First-principles data

We ran r2SCAN meta-GGA on a neutral Na vacancy (site 1 of 2) in Na3LaCl6 (space group R-3) (30-atom cell) and found that its net magnetic moment of the simulation cell (spin only) is 1 μB and its largest local magnetic moment (spin contribution) is 0.151 μB.
We ran r2SCAN meta-GGA on Bi substituting for Si (site 2 of 2) in ScSi2NbO8 (space group I-4) (1 in 4) and found that its net magnetic moment of the simulation cell (spin only) is 1 μB and its largest local magnetic moment (spin contribution) is 0.141 μB.